First-principles data

r2SCAN+rVV10 gives the etch step (*O)SiF3 + HF(g) + NH3(g) → *OH + NH3(g) + SiF4(g) (HF breaking the last Si-O back bond, with NH3 as the proton's relay; once the site has reacted with 1 HF) on SiO2(0001) (α-quartz) with a surface hydroxyl density of 9.7 nm⁻² in the form of geminal silanols (1.44 nm² cell) (remark: this method missed its lab check on barriers; a barrierless path may exist; a lower path may exist) an activation barrier from an intermediate of 1.33 eV, a relative energy of the transition state, with the separated reactants as zero of -0.59 eV, a reverse activation barrier relative to an intermediate of 0.89 eV and an overall barrier height with desorption, max(E_j − E_i) for state j after state i of 1.70 eV.

RPBE//r2SCAN+rVV10 gives the etch step (*Si)2(*SiH)SiI + HI(g) → (*Si)(*SiH)SiI2 + *SiH (HI breaking the Si-Si back bond) on Si(100)-(2×1), with one H on each dimer atom (1.18 nm² cell) (remark: r2SCAN+rVV10 missed its lab check on barriers; a lower path may exist) a forward barrier from the adsorbed state of 1.89 eV, a transition-state energy minus the sum of the isolated reactant energies of 1.94 eV, an energy barrier for the reverse reaction of 0.40 eV and an overall activation barrier ΔE‡ (largest uphill difference between any state and a subsequent one) of 1.94 eV.